First-principles data

| Crystal | Space group | Functional | Result | experiment |
|---|---|---|---|---|
| Fr2K2OI2 | I4/mmm | PBEsol | polycrystalline shear modulus in the Voigt-Reuss-Hill approximation 4.17 GPa; Hill-averaged Young's modulus 11.18 GPa; elastic tensor component C11 26.06 GPa; elastic tensor component C12 12.41 GPa; elastic tensor component C13 3.50 GPa | - |
| titania(B) | C2/m | r2SCAN | polycrystalline shear modulus in the Voigt-Reuss-Hill approximation 67.99 GPa; Hill-averaged Young's modulus 183.2 GPa; energy relative to anatase 4.46 meV/atom; Poisson's ratio νH in the Hill approximation 0.347; polycrystalline longitudinal sound velocity 8.857 km/s | TiO2 (phase not stated): Young's modulus 290 GPa (ceramic), longitudinal speed of sound 9.15 km/s (298 K); TiO2 (rutile, P42/mnm): Poisson's ratio 0.28; TiO2 (tetragonal): shear modulus 113 GPa (293 K, polycrystal average from single-crystal data) |